Simulation summary

Formula, Space group, Theory, Unscreened plasma frequency [eV], r.m.s. Fermi speed [×10⁵ m/s], Resistivity–mean free path product (ρλ) [×10⁻¹⁶ Ω m²], Minimum unscreened plasma frequency [eV], Maximum plasma frequency [eV], Resistivity × MFP along the best axis [×10⁻¹⁶ Ω m²]
ScTl, P4/mmm, r2SCAN, 4.48, 5.48, 15.7, 3.90, 4.75, 13.8
SrNiRhGe2, I-4m2, r2SCAN, 4.12, 4.86, 15.0, 4.05, 4.15, 13.6
Fe4Co, I4/mmm, r2SCAN, 5.95, 6.22, 10.6, 5.87, 6.13, 9.79
La2Zn4AlGe3, P-4m2, r2SCAN, 3.87, 6.58, 23.6, 2.81, 4.30, 20.3
LaIr2Al5, Immm, r2SCAN, 4.78, 6.22, 14.2, 3.79, 5.46, 10.8
Sr6Ca12Mg, R-3, r2SCAN, 2.31, 2.72, 27.1, 2.29, 2.32, 26.4
Nb12RhPt3, Pmmm, r2SCAN, 2.32, 1.81, 18.9, 2.20, 2.39, 17.8
Y2MnRh3, R-3m, r2SCAN, 2.69, 3.10, 23.3, 2.61, 2.72, 23.0
Zr2Ti2Zn, C2/c, r2SCAN, 1.67, 1.48, 28.1, 1.54, 1.87, 22.3
Ba2PtGe, Amm2, r2SCAN, 2.23, 3.86, 42.5, 1.09, 3.24, 23.1
NbPd6Al, P4/mmm, r2SCAN, 2.47, 4.10, 37.9, 2.38, 2.51, 37.1
Y6RuBi2, P-62m, r²SCAN+rVV10, 1.80, 2.42, 40.8, 1.52, 2.25, 27.8